Simulation summary

Co5Ir (#59) was studied in r²SCAN, where its N_3d(EF) of Co in states/(eV·Co atom) equals 0.63 and its N_5d(EF) of Ir in states/(eV·Ir atom) equals 0.48.